DFT results

orthorhombic Ca2 Hf1 O4 in Pbam
functional: HSEsol
volume: 12.8 Å³/atom

orthorhombic H1 Hf3 Hg3 Os4 Zr3 in Imm2, no spin
functional: r²SCAN
volume: 18.1 Å³/atom

Th2Pt2In in P4/mbm
functional: r²SCAN
volume: 24.1 Å³/atom

tetragonal Hf1 Pt3 Sb2 Sc2 Sn1 in P-4m2
functional: r2SCAN+rVV10
volume: 21.1 Å³/atom

cubic Al2 Cu1 Rh1 in Fm-3m
functional: r²SCAN
volume: 13.2 Å³/atom

orthorhombic N3 Nb2 in Pnma
functional: r²SCAN
volume: 10.0 Å³/atom

trigonal Ge1 La1 O6 Ta1 in P312
functional: r²SCAN
volume: 13.2 Å³/atom

orthorhombic Co2 Fe1 Si3 in Pnma
functional: r²SCAN
volume: 11.6 Å³/atom

sulvanite-type Cu3TaTe4
functional: r2SCAN+rVV10
volume: 25.8 Å³/atom

Pb2CdS3 in C2/m
functional: r2SCAN+rVV10
volume: 24.1 Å³/atom

sillenite Bi12ZnO20
functional: r2SCAN+rVV10
volume: 15.2 Å³/atom

tetragonal B4 Lu1 Ni1 in I4/mmm
functional: r²SCAN
volume: 9.7 Å³/atom